Simulation summary

r2SCAN predicts that MoRu [Cmmm, orthorhombic] has an EFG tensor eigenvalue V_zz for Mo of 2.42 ×10²¹ V/m², a Mo-site field-gradient asymmetry parameter of 0.97, an unsigned quadrupole coupling constant (QCC) of Mo of 1.29 MHz, a frequency of the uppermost Mo NQR line of 0.341 MHz, an EFG tensor eigenvalue V_zz for Ru of 3.10 ×10²¹ V/m² and a Ru-site field-gradient asymmetry parameter of 0.49.
r2SCAN+rVV10 gives C₁₈H₂₀Cl₆N₂O₂Pt [P1̄, triclinic] an EFG tensor eigenvalue V_zz for N of 2.45 ×10²¹ V/m², a N-site field-gradient asymmetry parameter of 0.21, an unsigned quadrupole coupling constant (QCC) of N of 1.21 MHz, a frequency of the uppermost N NQR line of 0.975 MHz, an EFG tensor eigenvalue V_zz for O of -14.0 ×10²¹ V/m² and an O-site field-gradient asymmetry parameter of 0.83.
r2SCAN predicts that Sn₃SbF₉ [Pbcm, orthorhombic] has an EFG tensor eigenvalue V_zz for Sb of -34.6 ×10²¹ V/m², a Sb-site field-gradient asymmetry parameter of 0.01, an unsigned quadrupole coupling constant (QCC) of Sb of 455 MHz and a frequency of the uppermost Sb NQR line of 136 MHz.
r2SCAN+rVV10 gives C₁₃H₉NO₃ [P1̄, triclinic] an EFG tensor eigenvalue V_zz for N of -7.51 ×10²¹ V/m², a N-site field-gradient asymmetry parameter of 0.24, an unsigned quadrupole coupling constant (QCC) of N of 3.71 MHz and a frequency of the uppermost N NQR line of 3.01 MHz.
r2SCAN predicts that Sr₂ScPt₄Si₃ [P4̄m2, tetragonal] has an EFG tensor eigenvalue V_zz for Sr of 3.93 ×10²¹ V/m², a Sr-site field-gradient asymmetry parameter of 0.12, an unsigned quadrupole coupling constant (QCC) of Sr of 29.0 MHz, a frequency of the uppermost Sr NQR line of 4.83 MHz, an EFG tensor eigenvalue V_zz for Sc of 3.08 ×10²¹ V/m² and a Sc-site field-gradient asymmetry parameter of 0.00.
r2SCAN+rVV10 predicts that SiSeS [Cmmm, orthorhombic] has an EFG tensor eigenvalue V_zz for Si of 0.55 ×10²¹ V/m², a Si-site field-gradient asymmetry parameter of 0.50, an EFG tensor eigenvalue V_zz for Se of -34.2 ×10²¹ V/m², a Se-site field-gradient asymmetry parameter of 0.53, an EFG tensor eigenvalue V_zz for S of -13.7 ×10²¹ V/m² and a S-site field-gradient asymmetry parameter of 0.64.
r2SCAN predicts that Cr₄MnGa [C2/m, monoclinic] has an EFG tensor eigenvalue V_zz for Mn of 1.69 ×10²¹ V/m², a Mn-site field-gradient asymmetry parameter of 0.14, an unsigned quadrupole coupling constant (QCC) of Mn of 13.5 MHz, a frequency of the uppermost Mn NQR line of 4.03 MHz, an EFG tensor eigenvalue V_zz for Ga of -0.69 ×10²¹ V/m² and a Ga-site field-gradient asymmetry parameter of 0.83.
r2SCAN predicts that Pd₅Pt₂In₂ [C2/m, monoclinic] has an EFG tensor eigenvalue V_zz for In of -4.00 ×10²¹ V/m², an In-site field-gradient asymmetry parameter of 0.37, an unsigned quadrupole coupling constant (QCC) of In of 74.6 MHz and a frequency of the uppermost In NQR line of 12.3 MHz.
r2SCAN predicts that RbCu₂VS₄ [Ama2, orthorhombic] has an EFG tensor eigenvalue V_zz for Rb of -1.52 ×10²¹ V/m², a Rb-site field-gradient asymmetry parameter of 0.35, an unsigned quadrupole coupling constant (QCC) of Rb of 4.90 MHz, a frequency of the uppermost Rb NQR line of 2.50 MHz, an EFG tensor eigenvalue V_zz for V of -0.55 ×10²¹ V/m² and a V-site field-gradient asymmetry parameter of 0.31.
r2SCAN predicts that K₂Cu₂NpS₄ [C2/m, monoclinic] has an EFG tensor eigenvalue V_zz for K of -1.03 ×10²¹ V/m², a K-site field-gradient asymmetry parameter of 0.19, an unsigned quadrupole coupling constant (QCC) of K of 1.50 MHz, a frequency of the uppermost K NQR line of 0.755 MHz, an EFG tensor eigenvalue V_zz for Cu of -1.42 ×10²¹ V/m² and a Cu-site field-gradient asymmetry parameter of 0.73.
r2SCAN gives CaAg2Au4Al [R-3m] an EFG tensor eigenvalue V_zz for Ca of 0.43 ×10²¹ V/m², a Ca-site field-gradient asymmetry parameter of 0.00, an unsigned quadrupole coupling constant (QCC) of Ca of 0.428 MHz, a frequency of the uppermost Ca NQR line of 0.092 MHz, an EFG tensor eigenvalue V_zz for Ag of 0.58 ×10²¹ V/m² and an Ag-site field-gradient asymmetry parameter of 0.00.
r2SCAN+rVV10 predicts that ordered Ba₃As₀.₅P₁.₅ [R3, rhombohedral] has an EFG tensor eigenvalue V_zz for As of 2.20 ×10²¹ V/m², an As-site field-gradient asymmetry parameter of 0.00, an unsigned quadrupole coupling constant (QCC) of As of 16.5 MHz and a frequency of the uppermost As NQR line of 8.26 MHz.